Calculated properties

## RbCrZrF$_{7}$ in Amm2
r2SCAN+U results
net magnetization: 0.0 μB/atom

## Rb2MgHgF6 in Fm-3m
DFT (r2SCAN) results
E$_{form}$: -2.9 eV atom⁻¹

## Ti$_{2}$Mn$_{2}$AuAl in C2/m
DFT (r2SCAN) results
maximum atomic magnetic moment μ$_{max}$: 3.41 μ_B
J$_{s}$: 0.46 T
Fermi-level spin polarization magnitude: 0.0 %

## LiBeAlN$_{2}$ in P2$_{1}$/c
DFT (r2SCAN) results
calculated density: 2.60 g/cm3
energy above the lowest-energy combination of other phases: 46 meV atom⁻¹
cohesive energy (E$_{coh}$): 4.91 eV atom⁻¹